Computed values

Pb3SnSeTe3 (P4/mmm) (+3% biaxial strain in the (001) plane) was studied in hybrid DFT (HSE06), where its calculated band-gap energy equals 0.4 eV.
ordered Mg0.5Zn0.5O (P-6m2) was studied in hybrid DFT (HSE06), where its calculated band-gap energy equals 3.0 eV. Experiment gives Mg0.5Zn0.5O (alloy) a band gap of 4.5 eV (film, metastable solid solution).